Simulation summary

trigonal GaSbNP (space group P3m1, No. 156)
functional: r2SCAN-L
atomic volume: 19 A^3/atom

hexagonal ordered Ta₀.₅Nb₀.₅Te (space group P-62m, No. 189)
functional: hybrid DFT (HSE06)
atomic volume: 21 A^3/atom

rhombohedral ordered Cd₀.₅Hg₀.₅Se (space group R3m, No. 160)
functional: AM05
atomic volume: 29 A^3/atom

monoclinic ordered AsSeI₀.₇₅Br₀.₂₅ (space group Cm, No. 8)
functional: MACE-MPA-0+D3(BJ) (machine-learned potential)
atomic volume: 29 A^3/atom